{"formula": "partially F-substituted Ge(100)-(2×1) with one OH and one H per dimer and all OH on the same side of the row, 3.1 OH nm⁻² exchanged for F", "case": "removal of one surface atom as GeF(g), 1.28 nm² slab cell", "xc": "rev-vdW-DF2//r2SCAN+rVV10", "remark": "not checked against measurements; an upper bound", "energy required for removal at the least strongly held site found, any ligands being taken from the surface [eV]": 4.19}
{"formula": "Al(100) + 9.4 I/nm² (adsorbed on the bare surface)", "case": "removal of one surface atom as AlI3(g), 1.27 nm² slab cell", "xc": "r2SCAN+rVV10", "remark": "not checked against measurements; a rebuilt layer, which a real surface needn't reach; an upper bound", "energy required for removal at the least strongly held site found, any ligands being taken from the surface [eV]": 1.73}
{"formula": "initially bare Si₀.₅Ge₀.₅(100)-p(2×2) with buckled dimers after adsorption of 3.3 H per nm²", "case": "removal of one surface atom as SiH4(g), 1.23 nm² slab cell", "xc": "HSE06//r2SCAN+rVV10", "remark": "not checked against measurements; an upper bound; one random arrangement of the alloy", "energy required for removal at the least strongly held site found, any ligands being taken from the surface [eV]": 4.59}
{"formula": "Ag(100) + 3.0 F/nm² (adsorbed on the bare surface)", "case": "removal of one surface atom as Ag(g), 1.33 nm² slab cell", "xc": "r2SCAN+rVV10", "remark": "not checked against measurements; an upper bound", "energy required for removal at the least strongly held site found, any ligands being taken from the surface [eV]": 3.60}
{"formula": "rutile SnO₂(110), initially clean, with 6.2 adsorbed H per nm²", "case": "removal of one surface atom as H2O(g), 1.29 nm² slab cell", "xc": "HSE06//r2SCAN+rVV10", "remark": "not checked against measurements; a rebuilt layer, which a real surface needn't reach; an upper bound; electrons probably enter the slab's conduction band, so it's sensitive to the cell and method; sensitive to the slab's thickness", "energy required for removal at the least strongly held site found, any ligands being taken from the surface [eV]": 0.52}
{"formula": "GaAs(110) slab, initially bare, with F surface coverage of 11.8 atoms per square nanometre", "case": "removal of one surface atom as AsF3(g), 1.35 nm² slab cell", "xc": "HSE06//r2SCAN+rVV10", "remark": "not checked against measurements; a rebuilt layer, which a real surface needn't reach; an upper bound", "energy required for removal at the least strongly held site found, any ligands being taken from the surface [eV]": 2.90}
{"formula": "initially bare NiSi(010), in the setting Pnma, whose b is the shortest axis, after adsorbing 7.1 S per nm²", "case": "removal of one surface atom as Ni(g), 1.13 nm² cell", "xc": "r2SCAN+rVV10", "remark": "not checked against measurements; a rebuilt layer, which a real surface needn't reach; an upper bound; the starting surface has a lower form", "energy required for removal at the least strongly held site found, any ligands being taken from the surface [eV]": 6.07}
{"formula": "MgO(111) (hydroxylated, initial bridging OH: 13.1 nm⁻², HCl adsorbed: 2.2 nm⁻²)", "case": "removal of one surface atom as H2O(g), 0.92 nm² slab cell", "xc": "r2SCAN+rVV10", "remark": "not checked against measurements; an upper bound", "energy required for removal at the least strongly held site found, any ligands being taken from the surface [eV]": 0.92}
{"formula": "previously adsorbate-free (111) face of Cu₂O loaded with 2.4 HBr per square nanometer", "case": "removal of one surface atom as H2O(g), 1.24 nm² slab cell", "xc": "RPBE//r2SCAN+rVV10", "remark": "not checked against measurements; a rebuilt layer, which a real surface needn't reach; an upper bound", "energy required for removal at the least strongly held site found, any ligands being taken from the surface [eV]": 0.60}
{"formula": "fluorinated anatase TiO2(101), with 5.2 terminal F and 5.2 bridging F per nm², after adsorbing 3.4 HF per nm²", "case": "removal of one surface atom as H2O(g), 1.16 nm² slab cell", "xc": "HSE06//r2SCAN+rVV10", "remark": "not checked against measurements; a rebuilt layer, which a real surface needn't reach; an upper bound", "energy required for removal at the least strongly held site found, any ligands being taken from the surface [eV]": 0.93}
{"formula": "AlN(101̄0) with one NH₂ on each top Al and one H on each top N, after adsorption of 8.6 HCl per nm²", "case": "removal of one surface atom as NH3(g), 0.93 nm² slab cell", "xc": "r2SCAN+rVV10", "remark": "not checked against measurements; a rebuilt layer, which a real surface needn't reach; an upper bound", "energy required for removal at the least strongly held site found, any ligands being taken from the surface [eV]": 1.38}
{"formula": "4H-SiC(0001̄) slab whose top C atoms each carry one H, after adsorbing 6.1 HF per nm²", "case": "removal of one surface atom as SiF4(g), 0.98 nm² slab cell", "xc": "r2SCAN+rVV10", "remark": "not checked against measurements; a rebuilt layer, which a real surface needn't reach; an upper bound; on the hexagonally stacked one of this polytype's two terraces", "energy required for removal at the least strongly held site found, any ligands being taken from the surface [eV]": 3.11}
{"formula": "(001) surface of hydroxylated monoclinic ZrO₂, 7.5 bridging OH groups per nm², following adsorption of 5.6 HCl per nm²", "case": "removal of one surface atom as ZrCl4(g), 1.07 nm² slab cell", "xc": "rev-vdW-DF2//r2SCAN+rVV10", "remark": "not checked against measurements; a rebuilt layer, which a real surface needn't reach; an upper bound", "energy required for removal at the least strongly held site found, any ligands being taken from the surface [eV]": 4.62}
{"formula": "initially bare Si(111), with adatoms and rest atoms (2×2), after adsorbing 10.4 I per nm²", "case": "removal of one surface atom as SiI2(g), 1.53 nm² cell", "xc": "r2SCAN+rVV10", "remark": "not checked against measurements; a rebuilt layer, which a real surface needn't reach; an upper bound", "energy required for removal at the least strongly held site found, any ligands being taken from the surface [eV]": 2.45}
{"formula": "Au(111) + 6.9 Cl/nm² (adsorbed on the bare surface)", "case": "removal of one surface atom as Au(g), 0.87 nm² slab cell", "xc": "RPBE//r2SCAN+rVV10", "remark": "not checked against measurements; a rebuilt layer, which a real surface needn't reach; an upper bound", "energy required for removal at the least strongly held site found, any ligands being taken from the surface [eV]": 2.35}
{"formula": "Mo(211) + 16.5 Br/nm² (adsorbed on the bare surface)", "case": "removal of one surface atom as MoBr4(g), 0.97 nm² slab cell", "xc": "rev-vdW-DF2//r2SCAN+rVV10", "remark": "not checked against measurements; a rebuilt layer, which a real surface needn't reach; an upper bound; r2SCAN+rVV10's magnetism here may be an artefact", "energy required for removal at the least strongly held site found, any ligands being taken from the surface [eV]": 1.84}
{"formula": "rearranged bare C54-TiSi₂(001) carrying 3.8 adsorbed I per nm²", "case": "removal of one surface atom as TiI(g), 1.57 nm² slab cell", "xc": "RPBE//r2SCAN+rVV10", "remark": "not checked against measurements; a rebuilt layer, which a real surface needn't reach; an upper bound; r2SCAN+rVV10's magnetism here may be an artefact", "energy required for removal at the least strongly held site found, any ligands being taken from the surface [eV]": 5.20}
{"formula": "tetragonal SrTiO₃(001) (TiO₂ termination), clean at the outset, carrying 5.0 adsorbed HF per nm²", "case": "removal of one surface atom as TiF4(g), 1.21 nm² slab cell", "xc": "rev-vdW-DF2//r2SCAN+rVV10", "remark": "not checked against measurements; a rebuilt layer, which a real surface needn't reach; an upper bound", "energy required for removal at the least strongly held site found, any ligands being taken from the surface [eV]": 5.28}
{"formula": "initially bare Ir(100), after adsorbing 6.8 N per nm²", "case": "removal of one surface atom as Ir(g), 1.18 nm² cell", "xc": "r2SCAN+rVV10", "remark": "not checked against measurements; an upper bound", "energy required for removal at the least strongly held site found, any ligands being taken from the surface [eV]": 8.19}
{"formula": "ZrN(100), bare before modification, with each of 4.8 N per nm² replaced by 3 F", "case": "removal of one surface atom as ZrF4(g), 0.84 nm² slab cell", "xc": "RPBE//r2SCAN+rVV10", "remark": "not checked against measurements; a rebuilt layer, which a real surface needn't reach; an upper bound; its electronic state is in doubt", "energy required for removal at the least strongly held site found, any ligands being taken from the surface [eV]": 0.82}
{"formula": "initially bare cubic TaN(100), after replacing 2.6 N per nm² by 3 F each", "case": "removal of one surface atom as TaF5(g), 0.77 nm² cell", "xc": "rev-vdW-DF2//r2SCAN+rVV10", "remark": "not checked against measurements; an upper bound; r2SCAN+rVV10's magnetism here may be an artefact; the starting surface has a lower form", "energy required for removal at the least strongly held site found, any ligands being taken from the surface [eV]": 3.29}
{"formula": "GaN(101̄0) with one NH₂ on each top Ga and one H on each top N, after adsorption of 6.1 HF per nm²", "case": "removal of one surface atom as NH3(g), 0.99 nm² slab cell", "xc": "rev-vdW-DF2//r2SCAN+rVV10", "remark": "not checked against measurements; an upper bound", "energy required for removal at the least strongly held site found, any ligands being taken from the surface [eV]": 0.53}
{"formula": "initially bare Pd(100), after adsorbing 19.8 Cl per nm²", "case": "removal of one surface atom as PdCl2(g), 1.21 nm² cell", "xc": "r2SCAN+rVV10", "remark": "not checked against measurements; a rebuilt layer, which a real surface needn't reach; an upper bound; its electronic state is in doubt; r2SCAN+rVV10's magnetism here may be an artefact", "energy required for removal at the least strongly held site found, any ligands being taken from the surface [eV]": 3.77}
{"formula": "rearranged form of amorphous Si3N4 with NH2 and NH, after adsorbing 5.2 HF per nm²", "case": "removal of one surface atom as NH3(g), 1.16 nm² cell", "xc": "rev-vdW-DF2//r2SCAN+rVV10", "remark": "not checked against measurements; a rebuilt layer, which a real surface needn't reach; an upper bound; one patch of a glass that a learned potential made; the starting surface has a lower form", "energy required for removal at the least strongly held site found, any ligands being taken from the surface [eV]": 0.53}